Compound  Space group  Theory  Remark  Net moment [μB/atom]
Ni2B6O11  P3121  r2SCAN+U  the magnetic order is undecided  0.21
ordered Zr0.5Ti0.5O2  P2/c, No. 13  DFT (r2SCAN)  -  0.00
F6LiNiRh  P42nm, No. 102  DFT (PBE)  -  0.00
LiO4SiY  I-4, No. 82  DFT (r2SCAN)  -  0.00
Fe2Li5O9Si2  C2/m, No. 12  r2SCAN+U  -  0.00
YbMgSi  Pnma  DFT (PBE)  -  0.00
BiCaLi  F-43m, No. 216  DFT (PBE)  -  0.00
AgF6FeNi  P4/nmm, No. 129  r2SCAN+U  -  0.00
AsFeSe  P2/m, No. 10  DFT (r2SCAN)  -  0.00
Co2Si  Pnma, No. 62  DFT (PBE)  -  0.20
GaRh2V  Fm-3m, No. 225  DFT (r2SCAN)  -  0.00
InTe3Tl3  P-1, No. 2  r2SCAN+rVV10  -  0.00
AlO4Ta  Pnc2, No. 30  DFT (PBE)  -  0.00
ordered K1.5Li0.5AgAs  C2/m, No. 12  hybrid DFT (HSE06)  -  0.00
ordered In0.5Al0.5N  I-42d, No. 122  hybrid DFT (HSE06)  -  0.00
TcW3  Pm-3n, No. 223  DFT (r2SCAN)  -  0.00
AgAsNa2  Cmcm, No. 63  r2SCAN+rVV10  -  0.00
Mn3O5  C2/m, No. 12  r2SCAN+U  the magnetic order is undecided  1.38
BrCl5Pd3  Cm, No. 8  r2SCAN+rVV10  -  0.00
U3B2C3  Cmmm  DFT (r2SCAN)  -  0.00
CrFeO5P  C2/c, No. 15  r2SCAN+U  -  0.00
Y2Al3Si2  C2/m  DFT (PBE)  -  0.00
CTa  P63/mmc, No. 194  DFT (r2SCAN)  -  0.00
Cs3Na2O11Os2  P1, No. 1  DFT (r2SCAN)  the magnetic order is undecided  0.06